Within r2SCAN meta-GGA, the (100) surface plane of CrB-type CaSi (13.5 Å film) is found to have a N(E) within ~0.2 eV of E$_F$ of 0.434 states/eV per atom. Cd$_\text{Al}$ in C15 CaAl$_2$ (1 in 32) was studied in r2SCAN meta-GGA (remark: doubtful), where its substitutional energy equals 0.36 eV. Within PBEsol+U, Sr₄MoRuO₈ [Cmmm, No. 65] (remark: doubtful: the gap is so narrow that the bands may be crossed or inverted) is found to have a calculated energy band gap of 0.10 eV. Within DFT (PBEsol), monoclinic SnSi$_2$O$_6$ [C2] is found to have an E$_f$ of -2.37 eV per atom. Within DFT (PBE), the (0001) surface of Nb3Te4 [P63/m] (5.5 Å film) is found to have an E$_{vac}$ − E$_F$ of 4.47 eV. A (100) film of GaAl3 (about 13 Å thick ({211} on the underlying cubic axes), with In for the outermost Ga) was studied in DFT (PBEsol), where its E$_{vac}$ − E$_F$ equals 4.03 eV. Be$_\text{S}^{×}$ (site 1 of 3) in rhombohedral CdBe$_4$S$_3$Se$_2$ [R3m] (40-atom cell) was studied in r2SCAN+D3(BJ)-ATM, where its calculated largest energy gap near the Fermi level equals 0.709 eV and its calculated highest occupied to lowest unoccupied eigenvalue gap equals 0.709 eV. Within DFT-LDA, the (110) surface plane of tetragonal ZrTi$_2$N$_3$ [I4/mmm] (6.6 Å film) is found to have a N(E) within ~0.2 eV of E$_F$ of 0.401 states/eV per atom. Experimentally, PtS (tetragonal, B17, P42/mmc) has a band gap of 0.64 eV (polycrystal, thermal gap, p-type). The (101) surface plane of cooperite (PtS) (12.1 Å film) was studied in LAK, where its calculated energy band gap equals 0.84 eV. orthorhombic Ti$_2$CrSi$_6$ [C222] was studied in DFT (PBE), where its a-axis lattice constant equals 4.624 angstrom, its b-axis lattice constant equals 8.097 angstrom, its unit-cell parameter c equals 6.445 angstrom, its calculated density equals 4.352 g/cm3, its mean NN distance equals 2.505 angstrom and its closest atom–atom distance equals 2.492 angstrom. A sheet of TiSe2 (under +3% of biaxial strain in its plane) was studied in WC, where its N(E) within ~0.4 eV of E$_F$ equals 0.254 states/eV per atom. Within DFT (PBEsol), the (001) surface plane of monoclinic IrCo [C2/m] (4.3 Å film) is found to have a mean NN distance of 2.434 angstrom, a film thickness measured between the outermost atomic centers of 2.847 angstrom and a closest atom–atom distance of 2.434 angstrom. Within AM05, the (10-10) surface plane of trigonal AuCuIn$_2$ [P-3m1] (10.9 Å film) (remark: doubtful) is found to have a N(E) within ~0.2 eV of E$_F$ of 0.402 states/eV per atom. Within PET-MAD-S 1.6 (machine-learned potential), CsKNa8Ba2 [P3m1] is found to have an atomic volume of 49.5 Å³/atom. Fe$_\text{Co}$ in B20 CoSi [P2$_1$3] (1 in 16) was studied in DFT (PBE), where its substitutional energy equals 0.31 eV. Within DFT (PBE), the (001) surface of TaNb2C3 [I4/mmm] (6.7 Å film) is found to have a N(E) within ~0.2 eV of E$_F$ of 0.382 states/eV per atom. tetragonal AlBP$_2$ [P-4m2] was studied in SevenNet-l3i5 (machine-learned potential), where its modulus of rigidity (Hill average) equals 58.54 GPa, its Hill-averaged Young's modulus equals 154.0 GPa, its Poisson's ratio from the Hill-averaged bulk and shear moduli equals 0.315, its longitudinal wave velocity of the polycrystalline aggregate equals 8.826 km/s, its polycrystalline transverse sound velocity equals 4.584 km/s and its elastic Debye temperature θ$_D$ equals 621.2 K. Within DFT (PBEsol), v$_\text{Al}^{×}$ (next to 1 As and 3 P) in rhombohedral ordered AlP$_{0.5}$As$_{0.5}$ [R3m] (under -1% of biaxial strain in the (0001) plane ({111} on the underlying cubic axes), 28-atom cell, from the pure elements) is found to have a defect formation enthalpy ΔH$_f$ of 4.85 eV. A neutral O vacancy in NbOI2 [P1] (32-atom cell, from the pure elements) was studied in DFT-LDA (remark: doubtful: it includes the strain energy of another functional's geometry), where its defect formation enthalpy ΔH$_f$ equals 5.62 eV. V$_\text{Hf}^{×}$ in trigonal HfSTe [P3m1] (27-atom cell) was studied in PBE+D3(BJ), where its N(E) within ~0.4 eV of E$_F$ equals 0.274 states/eV per atom. Within optB88-vdW, the (010) surface plane of monoclinic AlBN$_2$ [Cm] (6.7 Å film) is found to have an electron affinity of 2.92 eV. Within DFT (PBE), Zr$_\text{Hf}$ (next to 6 N) in rhombohedral TiHfCN [R3m] (25% Zr) is found to have a N(E) within ~0.4 eV of E$_F$ of 0.275 states/eV per atom. Within DFT (PBE), cubic Mo$_6$GaAs [Pm-3] is found to have a N(E) within ~0.4 eV of E$_F$ of 0.521 states/eV per atom. A sheet of As$_2$Sb$_2$SeTe$_5$ was studied in DFT (PBEsol) (remark: doubtful), where its ionization potential (IP) equals 4.77 eV. The (110) surface plane of tetragonal Zr$_2$OsCu [P4/mmm] (6.9 Å film) was studied in PET-OMAD-S (machine-learned potential), where its E$_{surf}$ equals 1.72 J m-2. The (11-20) surface plane of CuPt-ordered GaP$_{0.5}$As$_{0.5}$ (7.8 Å film) was studied in WC, where its ionization potential (IP) equals 5.17 eV. CoNi2Cu [Pmm2] was studied in MACE-MPA-0 (machine-learned potential) (remark: without LO-TO splitting), where its maximum zone-center phonon frequency (no LO-TO splitting) equals 256 1/cm. The (100) surface plane of monoclinic RuCo$_5$ [C2/m] (6.1 Å film) was studied in DFT (PBEsol), where its mean NN distance equals 2.459 angstrom, its film thickness measured between the outermost atomic centers equals 4.101 angstrom and its closest atom–atom distance equals 2.452 angstrom. V$_\text{Ni}^{×}$ in trigonal PdNi$_2$ [P-3m1] (27-atom cell, Ni-rich) was studied in SevenNet-0 (machine-learned potential), where its defect formation enthalpy ΔH$_f$ equals 1.18 eV. The (111) surface plane of cubic Mo [Im-3m] (6.3 Å film) was studied in DFT (PBEsol), where its mean NN distance equals 2.595 angstrom, its film thickness measured between the outermost atomic centers equals 5.019 angstrom and its closest atom–atom distance equals 2.509 angstrom. The (001) surface of TiGeSi [C2/c] (6.5 Å film) was studied in r2SCAN meta-GGA (remark: doubtful: it includes the strain energy of another functional's geometry), where its E$_{surf}$ equals 1.80 J m-2. Within DFT (PBEsol), the (001) surface plane of orthorhombic MoCoSi [Pnma] (10.4 Å film) is found to have a N(E) within ~0.2 eV of E$_F$ of 0.927 states/eV per atom.